Calculations on the second transition state in the aqueous oxidation of the Si-Si bond of Si(OH)3-Si(SiH3)(GeH3)2 (a cluster model of SiGe) by peracetic acid (3 further explicit waters, etchant at 1 mol/L, multistep oxidation; at this point: H transfer) with B3LYP-D4/C-PCM yield a length of the Si–Si bond to the leaving group of 2.368 Å and an imag. freq. (abs. value) of 567 1/cm.
Calculations on a selenium atom occupying an oxygen lattice site in wurtzite zinc oxide (P6_3mc, hexagonal) (in its lowest form at each charge) with HSE06 (remark: a charge isn't stable at this strain; not checked against measurements) yield a (+1/0) charge transition level above the VBM at -1.5% hydrostatic volume change of 0.302 eV, a (+1/0) charge transition level above the VBM at +1.5% hydrostatic volume change of 0.340 eV, a thermodynamic transition level ε(+1/0) relative to the valence band maximum under +2% biaxial strain in the (001) plane of 0.488 eV and an ε(+1/0) − E_VBM for the lowest-energy orientation under [100] uniaxial stress at +1% strain of 0.329 eV.
With r2SCAN, we obtain for an O atom (bonded to 1 In, 1 Ga and 1 Zn; 2.48 Å from the defect) at an O vacancy holding one H (charge -1; as H on metal; the missing O was bonded to 3 In and 1 Ga; nearest metals In at 1.8 Å, Ga at 1.9 Å, In at 2.4 Å, In at 2.8 Å and In at 3.4 Å) in a-In–Ga–Zn–O with cation ratio In:Ga:Zn = 10:1:1 (remark: such values missed their lab check; a learned potential made the glass; it may ionize in a larger cell; metals trap two of the electrons, and in HSE06 such forms are almost never as stable as charge +1) a nuclear quadrupole coupling constant C_Q of ¹⁷O of 4.03 MHz and a quadrupolar asymmetry parameter ηQ of 0.69.
With r²SCAN ΔSCF on r²SCAN+rVV10 geometries, we obtain for a Si atom (bonded to 2 H and 2 N, and to 4 Mo of the surface) of intact adsorbed SiH2(NHtBu)2 on adsorbate-free Mo (110) facet (coverage 0.65 per nm²) (remark: its lab check passed, but had no case like this; at best metastable, as a reacted form is lower) an EB(Si 2p3/2) (EF = 0, calibrated to one experimental line) of 100.82 eV.
With rev-vdW-DF2, we obtain for SiH2I on nickel-terminated δ-Ni2Si(100) (axes b < a < c) with a pre-existing chlorine coverage of 5.7 atoms per nm² (1.05 nm² cell) a net adsorbate charge (Bader partitioning of the electron density) of 0.28 e, a change in surface work function after adsorption of -0.36 eV and a highest adsorbate normal-mode frequency (harmonic approximation) of 2184 1/cm.
Calculations on interstitial O2 in amorphous In-Zn-O (In:Zn = 1:2) (mean over sites beside voids) with r2SCAN (remark: a learned potential made the glass; not checked against measurements, and a related check on crystals missed) yield a U_eff of 0.41 eV.
With DD-PBE0 on HSE06 geometries, we obtain for the gallium–vacancy complex (Ga_As–Vac_As) in zinc-blende gallium arsenide (charge 0, spin 1/2, about C1 symmetry, nucleus: As with 4 Ga at 2.45 to 2.47 Å, 4.21 Å from the atom with the most spin) (remark: the isotropic part lacks core polarization) an A_iso(⁷⁵As) of 23.5 MHz and a ⁷⁵As anisotropic HFCC (A∥ − A_iso)/2 of 8.31 MHz.
Calculations on the gas-phase protonolysis TS for WCl5I + HI → WCl4I2 + HCl (singlet path) with ωB97X-D3(BJ) yield an unsigned imaginary frequency νi of 701 1/cm and a net charge of the first reactant fragment from Hirshfeld population analysis of -0.16 e.
With r2SCAN, we obtain for the Fe_Ga substitutional defect near the amorphous SiO2–amorphous InGaZnO4 interface, model 2 (4.1 Å into the amorphous InGaZnO4 from interface 1) (remark: one site in one model; the glass itself may hold the carrier; includes a wider rearrangement of the stack; an unsure charge correction) a (+2/+1) charge transition level above the VBM of amorphous InGaZnO4 of 0.13 eV and a (+1/0) charge transition level above the VBM of amorphous InGaZnO4 of 0.75 eV.
With LAK with a full core hole on r²SCAN geometries, we obtain for an O atom (neighbours Ga at 1.81 Å (which has 4 O), Ga at 1.84 Å (4 O), Zn at 2.11 Å (4 O); 3.52 Å from the defect) at an O vacancy (charge +2; the missing O was bonded to 2 Ga and 1 Zn; nearest metals Zn at 2.5 Å, Ga at 2.9 Å, Ga at 2.9 Å, Zn at 2.9 Å and Ga at 3.1 Å) in non-crystalline Ga-Zn oxide of metal composition Ga:Zn = 1:1 (remark: such values missed their lab check; a learned potential made the glass; includes a lasting rearrangement of the glass) a change in oxygen K-edge X-ray absorption onset energy from that of the same atom without the defect of -1.00 eV and an O K-edge XAS spectral centroid relative to that of the same atom in the absence of the defect of -0.33 eV.
Calculations on gaseous Bi(O2CCF3)3 (from the crystal with space group P21/c, 4 formula units per primitive cell) with rev-vdW-DF2 yield an electric dipole moment of 3.68 D and a ⟨Bi–O⟩ of 2.339 Å.
Calculations on an O vacancy near the interface of HfO2 on SiO2 on Si(110) (2.0 Å into the amorphous SiO2 from interface 3, the second interface of SiO2 with HfO2, total charge +1, reaction: H in the O vacancy → the vacancy + H on a nearby anion) with r²SCAN + transition-state theory with a kT/h prefactor (remark: one path at one site in one model; the products have a lower arrangement; not checked against measurements) yield a common logarithm of the zero-point-corrected back-reaction rate in s⁻¹ at 125 °C of 9.8 and a common logarithm of the zero-point-corrected back-reaction rate in s⁻¹ at 400 °C of 11.3.
Calculations on the ligand transfer F* + BCl3 → Cl* + BFCl2, which hands Cl to a top Ga atom (originally bonded to 3 F and 2 O) on fluorinated β-Ga2O3(010) with 11.6 F/nm² (1.37 nm² cell) with RPBE//r²SCAN+rVV10 (remark: not checked against measurements; the ligand ends on another atom; the surface is metastable, as it has a lower form) yield a reaction energy from the most strongly bound state found to the separated products of -0.38 eV.
With LC-ωPBE-D3(BJ)/SMD//B3LYP-D4, we obtain for Si–N bond cleavage by H3PO4 together with H3O⁺ in the silicon nitride cluster model SiH(OH)2-NHSiH3 in aqueous solution (3 further explicit waters, etchant at 1 mol/L, its parts already together, associative path) (remark: this method missed its lab check; ωB97M-V's Si-N barriers are far below those from measured etch rates) a largest free energy barrier at 25 °C measured from the reactants or any preceding minimum of 17.3 kJ mol⁻¹ and a decadic logarithm of the Eyring–Polanyi rate per bond in s⁻¹ at 25 °C with the pre-formed etchant complex at 1 mol dm⁻³ of 9.8.
With rev-vdW-DF2//r²SCAN+rVV10, we obtain for the etch step (*Ge)2GeF2 → the surface without it + GeF2(g) (GeF2 leaving; once the site has reacted with 1 F2) on F-terminated Si0.5Ge0.5(100)-(2×1) surface with one F per dimer atom (1.22 nm² cell) (remark: r2SCAN+rVV10 missed its lab check on barriers; one random arrangement of the alloy) a kinetic barrier of 1.16 eV.
With r2SCAN, we obtain for an O atom (bonded to 3 Zn; 3.40 Å from the defect) at an O vacancy holding one H (charge +1; as H on metal; the missing O was bonded to 1 Ga and 3 Zn; nearest metals Ga at 1.9 Å, Zn at 2.0 Å, Zn at 2.5 Å, Zn at 2.6 Å and Zn at 3.5 Å) in non-crystalline Ga-Zn oxide of metal composition Ga:Zn = 1:2 (remark: such values missed their lab check; a learned potential made the glass) a nuclear quadrupole coupling constant C_Q of ¹⁷O of 2.89 MHz and a quadrupolar asymmetry parameter ηQ of 0.86.